DFT results

KAlTi2O6 in C2/c was studied in PBEsol, where its bulk modulus equals 75 GPa.